| compound | symmetry | system | functional | work function [eV] |
|---|---|---|---|---|
| W-Pt-Zn compound WPt5Zn4 | #123 | (110) face, slab thickness = 3.9 Å | PBEsol | 4.94 |
| hafnium telluride Hf2Te3 | #11 | (100) face, slab thickness = 13.9 Å | r2SCAN+SOC | 4.28 |
| tantalum(IV) selenide (TaSe2) | - | S substituting for Se in a sheet, 1-in-24 replacement | HSE06 | 5.68 |
| rhodium manganese telluride RhMn3Te8 | #166 | 2D sheet, 2-layer stack | LDA | 5.06 |
| Ba-Pt-Al compound BaPt2Al2 | #129 | (100) face, slab thickness = 4.4 Å | MS1 | 3.00 |
| Zr-Cr-Zn compound Zr2CrZn | #123 | (110) face, slab thickness = 11.5 Å | PBEsol | 4.17 |
| barium rhodium antimonide BaRh2Sb | #166 | (11-20) face, slab thickness = 9.0 Å | r2SCAN+rVV10+SOC | 3.40 |
| LaIrGe | - | (001) film, about 10 Å thick (on the ordered crystal's own axes) | PBEsol | 3.55 |